First-principles data

1. monoclinic Cu7Zr16N16Se12 (space group Pm, no. 6): PET-MAD corrected by r²SCAN, by classical dynamics activation energy for Cu diffusion in the perfect crystal from MD with a DFT-corrected potential 0.20 eV, log₁₀ of the 600 K Cu self-diffusivity D* (defect-free lattice, may be an upper limit) -5.32 log₁₀ of cm²/s
2. YCu3S3 (space group R-3), element: Cu, temperature: 600, vacancies: 0: PET-MAD corrected by r²SCAN, by classical dynamics (remark: from a line fitted to a curved Arrhenius plot) activation energy for Cu diffusion in the perfect crystal from MD with a DFT-corrected potential 0.64 eV